DFT results

| compound | space group | system | method | result |
|---|---|---|---|---|
| indium aluminum antimonide InAl2Sb3 | Cc, no. 9 | antimony on the aluminum site, 4a (0.0, 0.42, 1.0) | r2SCAN+rVV10 with HSE06 band edges | (2+/+) charge transition level above the VBM 0.50 eV; (2+/+) charge transition level below the CBM 1.12 eV; (+/0) charge transition level above the VBM 0.90 eV; (+/0) charge transition level below the CBM 0.72 eV; (0/−) charge transition level above the VBM 1.41 eV; (0/−) charge transition level below the CBM 0.21 eV |
| VW3 | Fm-3m | (110) surface, ending in VW3 over VW3 | r2SCAN | work function φ 4.80 eV |